An O atom (bonded to 2 In and 1 Ga; 3.09 Å from the defect) at an O vacancy (charge 0; the missing O was bonded to 1 In, 1 Ga and 2 Zn; nearest metals Ga at 1.6 Å, Zn at 1.8 Å, In at 2.2 Å, Zn at 2.6 Å and Ga at 3.5 Å) in low-density amorphous structure of InGaZnO4 at 5.53 grams per cubic centimetre was studied in r²SCAN (remark: not checked against measurements; a learned potential made the glass; with the core hole its sign may differ), where its O 1s XPS binding energy shift (initial-state approximation) referenced to the mean of all O sites in the defect-free film equals 0.06 eV and its initial-state O 1s core-level binding energy shift relative to the same atom in the defect-free structure equals -0.11 eV.